Relaxed structures from a DFT study of these cases, among others:
- a bilayer of GaSe-type Ga2SeTe (Te-Ga-Ga-Se from the bottom) on SnSe2 in AbC AbbA stacking; sites lettered from the bottom, anions in capitals, strained to a common lattice
- a bilayer of GaSe-type Ga2SeTe (Te-Ga-Ga-Se from the bottom) on SnSe2 in AbC BccB stacking; sites lettered from the bottom, anions in capitals, strained to a common lattice
- a bilayer of GaSe-type Ga2SeTe (Te-Ga-Ga-Se from the bottom) on SnSe2 midway between AbC AbbA and AbC BccB stacking; sites lettered from the bottom, anions in capitals, strained to a common lattice
- a bilayer of GaSe-type Ga2SeTe (Te-Ga-Ga-Se from the bottom) on SnSe2 in AbC CaaC stacking; sites lettered from the bottom, anions in capitals, strained to a common lattice
- a bilayer of GaSe-type Ga2SeTe (Te-Ga-Ga-Se from the bottom) on SnSe2 sliding from AbC AbbA to AbC BccB stacking; sites lettered from the bottom, anions in capitals, strained to a common lattice
- a bilayer of GaSe-type Ga2SeTe (Te-Ga-Ga-Se from the bottom) on SnSe2 with its upper layer shifted 1/6 of the cell's long diagonal from AbC CaaC stacking; sites lettered from the bottom, anions in capitals, strained to a common lattice
- a bilayer of GaSe-type Ga2SeTe (Te-Ga-Ga-Se from the bottom) on SnSe2 with its upper layer shifted 5/12 of the cell's long diagonal from AbC CaaC stacking; sites lettered from the bottom, anions in capitals, strained to a common lattice
- a bilayer of GaSe-type Ga2SeTe (Te-Ga-Ga-Se from the bottom) on SnSe2 with its upper layer shifted 7/12 of the cell's long diagonal from AbC CaaC stacking; sites lettered from the bottom, anions in capitals, strained to a common lattice

They can include metastable forms, forms that only their symmetry keeps from distorting, and reference structures, such as a clean host or a free molecule. Many lattices were held, and may come from another functional.

A free-standing sheet (2 Ga, 3 Se, 1 Sn and 1 Te atoms), relaxed in r2SCAN+rVV10:
7
Lattice="3.3477 -1.9328 0 3.3477 1.9328 0 0 0 26" pbc="T T F"
Se 0 0 6.934
Sn 2.232 0 8.497
Se 4.464 0 10.065
Te 4.464 0 14.143
Ga 0 0 15.499
Ga 0 0 17.926
Se 4.464 0 19.038

A free-standing sheet (2 Ga, 3 Se, 1 Sn and 1 Te atoms), relaxed in r2SCAN+rVV10 with the layers' lateral shift held:
7
Lattice="3.3477 -1.9328 0 3.3477 1.9328 0 0 0 26" pbc="T T F"
Se 0.009 0 7.101
Sn 2.236 0 8.665
Se 4.45 0 10.233
Te 5.599 0 13.997
Ga 1.129 0 15.353
Ga 1.099 0 17.78
Se 5.563 0 18.892

A free-standing sheet (2 Ga, 3 Se, 1 Sn and 1 Te atoms), relaxed in r2SCAN+rVV10:
7
Lattice="3.3477 -1.9328 0 3.3477 1.9328 0 0 0 26" pbc="T T F"
Se 0 0 7.318
Sn 2.232 0 8.882
Se 4.464 0 10.451
Te 0 0 13.769
Ga 2.232 0 15.121
Ga 2.232 0 17.549
Se 0 0 18.661

A free-standing sheet (2 Ga, 3 Se, 1 Sn and 1 Te atoms), relaxed in r2SCAN+rVV10 with the layers' lateral shift held:
7
Lattice="3.3477 -1.9328 0 3.3477 1.9328 0 0 0 26" pbc="T T F"
Se 6.688 0 7.281
Sn 2.228 0 8.845
Se 4.475 0 10.414
Te 0.552 0 13.814
Ga 2.787 0 15.167
Ga 2.794 0 17.595
Se 0.562 0 18.707

A free-standing sheet (2 Ga, 3 Se, 1 Sn and 1 Te atoms), relaxed in r2SCAN+rVV10 with the layers' lateral shift held:
7
Lattice="3.3477 -1.9328 0 3.3477 1.9328 0 0 0 26" pbc="T T F"
Se 6.69 0 7.244
Sn 2.23 0 8.806
Se 4.471 0 10.375
Te 1.118 0 13.847
Ga 3.351 0 15.202
Ga 3.345 0 17.629
Se 1.114 0 18.742

A free-standing sheet (2 Ga, 3 Se, 1 Sn and 1 Te atoms), relaxed in r2SCAN+rVV10 with the layers' lateral shift held:
7
Lattice="3.3477 -1.9328 0 3.3477 1.9328 0 0 0 26" pbc="T T F"
Se 6.694 0 7.27
Sn 2.232 0 8.832
Se 4.464 0 10.4
Te 1.685 0 13.822
Ga 3.914 0 15.177
Ga 3.895 0 17.604
Se 1.664 0 18.716

A free-standing sheet (2 Ga, 3 Se, 1 Sn and 1 Te atoms), relaxed in r2SCAN+rVV10:
7
Lattice="3.3477 -1.9328 0 3.3477 1.9328 0 0 0 26" pbc="T T F"
Se 0 0 7.299
Sn 2.232 0 8.861
Se 4.464 0 10.429
Te 2.232 0 13.783
Ga 4.464 0 15.138
Ga 4.464 0 17.565
Se 2.232 0 18.677

A free-standing sheet (2 Ga, 3 Se, 1 Sn and 1 Te atoms), relaxed in r2SCAN+rVV10 with the layers' lateral shift held:
7
Lattice="3.3477 -1.9328 0 3.3477 1.9328 0 0 0 26" pbc="T T F"
Se 6.69 0 7.098
Sn 2.228 0 8.662
Se 4.473 0 10.23
Te 3.329 0 14
Ga 5.566 0 15.355
Ga 5.595 0 17.782
Se 3.364 0 18.894

A free-standing sheet (2 Ga, 3 Se, 1 Sn and 1 Te atoms), relaxed in rev-vdW-DF2:
7
Lattice="3.3708 -1.9461 0 3.3708 1.9461 0 0 0 26" pbc="T T F"
Se 0 0 6.945
Sn 2.247 0 8.531
Se 4.494 0 10.126
Te 4.494 0 14.08
Ga 0 0 15.462
Ga 0 0 17.909
Se 4.494 0 19.045

A free-standing sheet (2 Ga, 3 Se, 1 Sn and 1 Te atoms), relaxed in rev-vdW-DF2 with the layers' lateral shift held:
7
Lattice="3.3708 -1.9461 0 3.3708 1.9461 0 0 0 26" pbc="T T F"
Se 0.012 0 7.123
Sn 2.254 0 8.708
Se 4.476 0 10.305
Te 5.639 0 13.925
Ga 1.136 0 15.308
Ga 1.107 0 17.756
Se 5.601 0 18.891

A free-standing sheet (2 Ga, 3 Se, 1 Sn and 1 Te atoms), relaxed in rev-vdW-DF2:
7
Lattice="3.3708 -1.9461 0 3.3708 1.9461 0 0 0 26" pbc="T T F"
Se 0 0 7.359
Sn 2.247 0 8.945
Se 4.494 0 10.543
Te 0 0 13.679
Ga 2.247 0 15.06
Ga 2.247 0 17.509
Se 0 0 18.644

A free-standing sheet (2 Ga, 3 Se, 1 Sn and 1 Te atoms), relaxed in rev-vdW-DF2 with the layers' lateral shift held:
7
Lattice="3.3708 -1.9461 0 3.3708 1.9461 0 0 0 26" pbc="T T F"
Se 6.73 0 7.324
Sn 2.242 0 8.909
Se 4.511 0 10.507
Te 0.553 0 13.725
Ga 2.805 0 15.106
Ga 2.815 0 17.554
Se 0.568 0 18.689

A free-standing sheet (2 Ga, 3 Se, 1 Sn and 1 Te atoms), relaxed in rev-vdW-DF2 with the layers' lateral shift held:
7
Lattice="3.3708 -1.9461 0 3.3708 1.9461 0 0 0 26" pbc="T T F"
Se 6.734 0 7.27
Sn 2.245 0 8.855
Se 4.505 0 10.453
Te 1.126 0 13.77
Ga 3.374 0 15.153
Ga 3.368 0 17.601
Se 1.121 0 18.736

A free-standing sheet (2 Ga, 3 Se, 1 Sn and 1 Te atoms), relaxed in rev-vdW-DF2 with the layers' lateral shift held:
7
Lattice="3.3708 -1.9461 0 3.3708 1.9461 0 0 0 26" pbc="T T F"
Se 6.74 0 7.288
Sn 2.248 0 8.872
Se 4.495 0 10.469
Te 1.696 0 13.751
Ga 3.941 0 15.134
Ga 3.923 0 17.583
Se 1.676 0 18.718

A free-standing sheet (2 Ga, 3 Se, 1 Sn and 1 Te atoms), relaxed in rev-vdW-DF2:
7
Lattice="3.3708 -1.9461 0 3.3708 1.9461 0 0 0 26" pbc="T T F"
Se 0 0 7.32
Sn 2.247 0 8.902
Se 4.494 0 10.499
Te 2.247 0 13.709
Ga 4.494 0 15.093
Ga 4.494 0 17.541
Se 2.247 0 18.676

A free-standing sheet (2 Ga, 3 Se, 1 Sn and 1 Te atoms), relaxed in rev-vdW-DF2 with the layers' lateral shift held:
7
Lattice="3.3708 -1.9461 0 3.3708 1.9461 0 0 0 26" pbc="T T F"
Se 6.735 0 7.113
Sn 2.242 0 8.698
Se 4.507 0 10.294
Te 3.349 0 13.932
Ga 5.603 0 15.315
Ga 5.636 0 17.763
Se 3.389 0 18.899

A free-standing sheet (2 Ga, 3 Se, 1 Sn and 1 Te atoms), relaxed in optB86b-vdW:
7
Lattice="3.3632 -1.9417 0 3.3632 1.9417 0 0 0 26" pbc="T T F"
Se 0 0 6.948
Sn 2.242 0 8.534
Se 4.484 0 10.13
Te 4.484 0 14.078
Ga 0 0 15.463
Ga 0 0 17.905
Se 4.484 0 19.043

A free-standing sheet (2 Ga, 3 Se, 1 Sn and 1 Te atoms), relaxed in optB86b-vdW with the layers' lateral shift held:
7
Lattice="3.3632 -1.9417 0 3.3632 1.9417 0 0 0 26" pbc="T T F"
Se 0.012 0 7.123
Sn 2.249 0 8.71
Se 4.466 0 10.307
Te 5.627 0 13.926
Ga 1.134 0 15.31
Ga 1.104 0 17.753
Se 5.587 0 18.891

A free-standing sheet (2 Ga, 3 Se, 1 Sn and 1 Te atoms), relaxed in optB86b-vdW:
7
Lattice="3.3632 -1.9417 0 3.3632 1.9417 0 0 0 26" pbc="T T F"
Se 0 0 7.356
Sn 2.242 0 8.943
Se 4.484 0 10.541
Te 0 0 13.683
Ga 2.242 0 15.066
Ga 2.242 0 17.51
Se 0 0 18.647

A free-standing sheet (2 Ga, 3 Se, 1 Sn and 1 Te atoms), relaxed in optB86b-vdW with the layers' lateral shift held:
7
Lattice="3.3632 -1.9417 0 3.3632 1.9417 0 0 0 26" pbc="T T F"
Se 6.715 0 7.319
Sn 2.237 0 8.905
Se 4.5 0 10.504
Te 0.552 0 13.729
Ga 2.799 0 15.112
Ga 2.809 0 17.556
Se 0.567 0 18.693

A free-standing sheet (2 Ga, 3 Se, 1 Sn and 1 Te atoms), relaxed in optB86b-vdW with the layers' lateral shift held:
7
Lattice="3.3632 -1.9417 0 3.3632 1.9417 0 0 0 26" pbc="T T F"
Se 6.719 0 7.268
Sn 2.24 0 8.854
Se 4.494 0 10.452
Te 1.123 0 13.772
Ga 3.367 0 15.157
Ga 3.36 0 17.601
Se 1.118 0 18.738

A free-standing sheet (2 Ga, 3 Se, 1 Sn and 1 Te atoms), relaxed in optB86b-vdW with the layers' lateral shift held:
7
Lattice="3.3632 -1.9417 0 3.3632 1.9417 0 0 0 26" pbc="T T F"
Se 6.725 0 7.288
Sn 2.243 0 8.872
Se 4.485 0 10.47
Te 1.693 0 13.752
Ga 3.933 0 15.138
Ga 3.914 0 17.581
Se 1.672 0 18.718

A free-standing sheet (2 Ga, 3 Se, 1 Sn and 1 Te atoms), relaxed in optB86b-vdW:
7
Lattice="3.3632 -1.9417 0 3.3632 1.9417 0 0 0 26" pbc="T T F"
Se 0 0 7.32
Sn 2.242 0 8.903
Se 4.484 0 10.5
Te 2.242 0 13.71
Ga 4.484 0 15.096
Ga 4.484 0 17.54
Se 2.242 0 18.677

A free-standing sheet (2 Ga, 3 Se, 1 Sn and 1 Te atoms), relaxed in optB86b-vdW with the layers' lateral shift held:
7
Lattice="3.3632 -1.9417 0 3.3632 1.9417 0 0 0 26" pbc="T T F"
Se 6.72 0 7.113
Sn 2.237 0 8.698
Se 4.496 0 10.295
Te 3.341 0 13.934
Ga 5.59 0 15.319
Ga 5.624 0 17.762
Se 3.382 0 18.899

A free-standing sheet (2 Ga, 3 Se, 1 Sn and 1 Te atoms), relaxed in LDA:
7
Lattice="3.3073 -1.9095 0 3.3073 1.9095 0 0 0 26" pbc="T T F"
Se 0 0 7.04
Sn 2.205 0 8.604
Se 4.41 0 10.178
Te 4.41 0 14.079
Ga 0 0 15.444
Ga 0 0 17.842
Se 4.41 0 18.958

A free-standing sheet (2 Ga, 3 Se, 1 Sn and 1 Te atoms), relaxed in LDA with the layers' lateral shift held:
7
Lattice="3.3073 -1.9095 0 3.3073 1.9095 0 0 0 26" pbc="T T F"
Se 0.009 0 7.225
Sn 2.21 0 8.789
Se 4.395 0 10.366
Te 5.529 0 13.918
Ga 1.114 0 15.284
Ga 1.089 0 17.684
Se 5.498 0 18.799

A free-standing sheet (2 Ga, 3 Se, 1 Sn and 1 Te atoms), relaxed in LDA:
7
Lattice="3.3073 -1.9095 0 3.3073 1.9095 0 0 0 26" pbc="T T F"
Se 0 0 7.507
Sn 2.205 0 9.071
Se 4.41 0 10.652
Te 0 0 13.64
Ga 2.205 0 15.005
Ga 2.205 0 17.406
Se 0 0 18.521

A free-standing sheet (2 Ga, 3 Se, 1 Sn and 1 Te atoms), relaxed in LDA with the layers' lateral shift held:
7
Lattice="3.3073 -1.9095 0 3.3073 1.9095 0 0 0 26" pbc="T T F"
Se 6.603 0 7.458
Sn 2.2 0 9.021
Se 4.426 0 10.602
Te 0.543 0 13.694
Ga 2.752 0 15.06
Ga 2.762 0 17.46
Se 0.558 0 18.576

A free-standing sheet (2 Ga, 3 Se, 1 Sn and 1 Te atoms), relaxed in LDA with the layers' lateral shift held:
7
Lattice="3.3073 -1.9095 0 3.3073 1.9095 0 0 0 26" pbc="T T F"
Se 6.607 0 7.405
Sn 2.202 0 8.968
Se 4.421 0 10.548
Te 1.106 0 13.739
Ga 3.312 0 15.106
Ga 3.303 0 17.506
Se 1.099 0 18.621

A free-standing sheet (2 Ga, 3 Se, 1 Sn and 1 Te atoms), relaxed in LDA with the layers' lateral shift held:
7
Lattice="3.3073 -1.9095 0 3.3073 1.9095 0 0 0 26" pbc="T T F"
Se 6.613 0 7.432
Sn 2.206 0 8.993
Se 4.411 0 10.572
Te 1.666 0 13.715
Ga 3.869 0 15.082
Ga 3.847 0 17.481
Se 1.642 0 18.596

A free-standing sheet (2 Ga, 3 Se, 1 Sn and 1 Te atoms), relaxed in LDA:
7
Lattice="3.3073 -1.9095 0 3.3073 1.9095 0 0 0 26" pbc="T T F"
Se 0 0 7.468
Sn 2.205 0 9.028
Se 4.41 0 10.608
Te 2.205 0 13.671
Ga 4.41 0 15.038
Ga 4.41 0 17.437
Se 2.205 0 18.552

A free-standing sheet (2 Ga, 3 Se, 1 Sn and 1 Te atoms), relaxed in LDA with the layers' lateral shift held:
7
Lattice="3.3073 -1.9095 0 3.3073 1.9095 0 0 0 26" pbc="T T F"
Se 6.61 0 7.219
Sn 2.201 0 8.783
Se 4.419 0 10.359
Te 3.289 0 13.923
Ga 5.498 0 15.289
Ga 5.528 0 17.688
Se 3.323 0 18.804

A free-standing sheet (2 Ga, 3 Se, 1 Sn and 1 Te atoms), relaxed in r2SCAN+rVV10 with the layers' lateral shift held:
7
Lattice="3.3477 -1.9328 0 3.3477 1.9328 0 0 0 26" pbc="T T F"
Se 3.344 1.924 7.183
Sn 2.23 -0.005 8.746
Se 4.469 0.013 10.315
Te 1.117 0.466 13.905
Ga 3.351 0.474 15.26
Ga 3.346 0.496 17.687
Se 1.113 0.497 18.8
